First-principles data

InN (space group P63mc) with 2.78% O occupancy of the N sites (8.9×10²⁰ O atoms per cm³), neutral dopants arranged periodically, fixed undoped r2SCAN cell, without spin-orbit interaction | LAK on r²SCAN geometries (remark: the same calculation in HSE06 missed its lab check) | Fermi level relative to the valence band maximum 1.788 eV | shift of the absorption edge to higher energy 1.596 eV | conduction-electron optical mass m$_{opt}$ 0.417 m₀ | bare free-carrier plasmon energy 1.72 eV